Simulation summary

wurtzite zinc oxide, Sb_Zn, charge +2, spin 1/2, about C3v symmetry, nucleus: Zn with 4 O at 1.93 to 2.11 Å, 3.31 Å from the atom with the most spin, mean of 3 alike
functional: r²SCAN on HSE06 geometries
remark: this charge is never the stable one; the isotropic part lacks core polarization
⁶⁷Zn Fermi contact parameter a: -0.65 MHz
⁶⁷Zn anisotropic hyperfine constant b (A∥ = a + 2b): 0.36 MHz